Compound & Symmetry & Case & Method & Remark & Result \\
\hline
hafnium zirconium niobium nitride (Hf$_2$Zr$_2$NbN$_5$) & Imm2 & (010) surface plane, thickness t = 4.5 Å & GGA-PBEsol & - & mean distance to the nearest neighbour 2.178 Å; distance between the film's outermost nuclei 2.740 Å; shortest distance between two atoms 2.116 Å \\
niobium boride (Nb$_2$B$_3$) & Cmcm & (001) surface plane, thickness t = 6.2 Å & optPBE-vdW & - & work function 4.5 eV \\
GdSn2 & Cmcm & (010) surface, 8.1 Å film & v2-sregTM & - & work function 4.1 eV \\
Hf$_4$C$_2$SbAs & P$\bar{6}$m2 & (11$\bar{2}$0) surface plane, thickness t = 6.7 Å & HSE & doubtful: it includes the strain energy of another functional's geometry & surface energy 2.1 J/m² \\
FeCo$_3$Pd$_2$ intermetallic & P3m1 & (11$\bar{2}$0) surface plane, thickness t = 5.2 Å & DFT-LDA & - & net magnetic moment 1.5 μB per atom \\
ordered Mg$_{0.2}$Cd$_{0.6}$Zn$_{0.2}$Te & Cm & neutral Zn on the Te site (next to 3 Cd and 1 Zn), 30-atom host supercell & r²SCAN & - & mean outward shift of the defect site's first shell of neighbours -0.140 Å; largest shift of a host atom 0.379 Å \\
hexagonal mercuric oxide & - & Bi substitutional on Hg, on 1 of 12 sublattice sites & HSE & doubtful: it includes the strain energy of another functional's geometry & substitution energy -0.2 eV \\
PtNi$_2$Ga intermetallic & I$\bar{4}$m2 & (100) surface plane, thickness t = 7.5 Å & GGA-PBEsol & - & density of states within about 0.2 eV of the Fermi level 1.279 states/eV per atom \\
ordered Mg$_{0.5}$Zn$_{0.5}$Pb$_2$Sn$_2$Te$_5$ & Pm & - & PET-OMAD-S (machine-learned potential) & - & volume 31 Å³ per atom \\
SbSe$_2$ & C2/m & - & rev-vdW-DF2 & doubtful & mean electron effective mass 0.19 electron masses \\
calcium ruthenium iridium silicide (Ca$_2$RuIr$_3$Si$_4$) & P$\bar{4}$m2 & Sr substitutional on Ca, on 1 of 8 sublattice sites & DFT-LDA & - & density of states within about 0.4 eV of the Fermi level 0.462 states/eV per atom \\
silver zinc aluminum selenide (AgZn$_2$AlSe$_4$) & I$\bar{4}$2m & (100) surface plane, thickness t = 8.6 Å & SevenNet-l3i5 (machine-learned potential) & - & surface energy 0.5 J/m² \\
zirconium titanium molybdenum selenide (Zr$_2$TiMoSe$_8$) & C2/m & 2D sheet, 1 ML & rVV10 & doubtful & density of states within about 0.2 eV of the Fermi level 0.583 states/eV per atom \\
FePd$_4$ intermetallic & I4/m & - & MACE-MPA-0 (machine-learned potential) & - & formation energy -0.1 eV per atom \\
Pd$_8$Cu$_3$ intermetallic & C2/m & - & GGA-PBEsol & without LO-TO splitting & highest zone-center phonon frequency 231 cm⁻¹ \\
ordered HfS$_{0.4}$Se$_{1.2}$Te$_{0.4}$ & P3m1 & P substitutional on Te (site 1 of 2), on 1 of 6 sublattice sites & DFT-LDA & doubtful: it includes the strain energy of another functional's geometry & substitution energy 0.9 eV \\